SnTe₂S₆ (C2/m, No. 12), (40-1)-oriented surface, terminated by S over Te, from the bulk band edges; r2SCAN+rVV10; ionization potential (IP) 5.80 eV
Ni₃PdSe₈ (C2/m, No. 12); r2SCAN+rVV10; monolayer electron affinity 4.99 eV; geometric thickness of one layer (without vdW radii) 2.57 Å; bulk layer spacing d 5.48 Å; distance of closest approach between atoms of different layers 3.43 Å
Y3Au (Pnma), (001) surface, ending in Au over Y; r²SCAN; WF 3.43 eV
Sr₂Pd₂In (C2/c, No. 15), neutral vacant strontium site, in the strontium-rich limit; r²SCAN; defect formation energy 2.32 eV
Nb₃SBr₇ (P3m1, No. 156), selenium dopant on a bromine site, defect at 3d (0.83, 0.17, 0.73), synthesis conditions under which it forms most readily; r2SCAN+rVV10 with HSE06 band edges; formation energy at the VBM for charge state +1 0.39 eV; formation energy at the VBM for charge state 0 0.50 eV; formation energy at the VBM for charge state -1 1.47 eV
Sr₂Mg(BO₃)₂ (C2/m, No. 12), (11-2)-oriented surface, terminated by 2 O over Sr, from the bulk band edges; r²SCAN; CBM depth below vacuum 0.04 eV
LaV₂O₆(IO₃) (Pbcm, No. 57), vanadium antisite on the lanthanum site; HSE06; (2+/3+) charge transition level above the VBM 0.85 eV; (2+/3+) charge transition level below the CBM 3.10 eV; (+/2+) charge transition level above the VBM 1.24 eV; (+/2+) charge transition level below the CBM 2.71 eV; (0/+) charge transition level above the VBM 2.02 eV; donor ionization energy (0/+) 1.93 eV
beta-bismuth orthoniobate, (011)-oriented surface, terminated by O over O and O; r²SCAN; average surface stress (fxx + fyy)/2 (positive in tension) -0.4 N/m
Ba₁₂RhPd₅ (C2/m, No. 12), (001)-oriented surface, terminated by 3 Ba over RhPd₂; r2SCAN+rVV10; WF 2.31 eV
Ca₃SeS₂ (P-3m1, No. 164), (10-10)-oriented surface, terminated by Ca (out of CaS) over S (out of CaS) and CaSe; r²SCAN; occupied surface-state level above the bulk VBM 0.24 eV; onset of empty surface states below the bulk CB edge 0.63 eV; average surface stress (fxx + fyy)/2 (positive in tension) -0.3 N/m
lunar caustic (AgNO₃) (R3c, No. 161), vacant oxygen site, Δμ from equilibrium with the host's decomposition products; r2SCAN with HSE06 band edges (remark: further charges may be stable); formation energy at the VBM for charge state 0 1.18 eV
Ba₄FeTaO₈ (Cmmm, No. 65), (010)-oriented surface, terminated by Ba₂O₂ over FeTaO₄; r2SCAN+U; occupied surface-state level above the bulk VBM 0.13 eV; average surface stress (fxx + fyy)/2 (positive in tension) 1.4 N/m
Sr3GaN3 (P63/m), Ga vacancy, in the growth that favours it most; r2SCAN with HSE06 band edges (remark: further charges may be stable); formation energy for EF in the middle of the band gap 0.98 eV
InSiS₃ (P-31m, No. 162), (2-1-15)-oriented surface, terminated by S (out of In₂S₆) over 3 S (out of In₂S₆), Si, In₂S₃ (out of In₂S₆), Si, Si, In₂S₅ (out of In₂S₆) and Si, from the bulk band edges; r2SCAN+rVV10; ionization potential (IP) 6.93 eV
A-type yttrium(III) oxide, yttrium interstitial; HSE06; (2+/3+) charge transition level above the VBM 4.45 eV; (2+/3+) charge transition level below the CBM 1.30 eV; (+/2+) charge transition level above the VBM 4.58 eV; (+/2+) charge transition level below the CBM 1.17 eV; (0/+) charge transition level above the VBM 5.17 eV; donor ionization energy (0/+) 0.58 eV
Fe₂AlB₂ MAB phase, boron vacancy hopping, path: the easiest; r2SCAN on a learned potential's paths; diffusion barrier 0.44 eV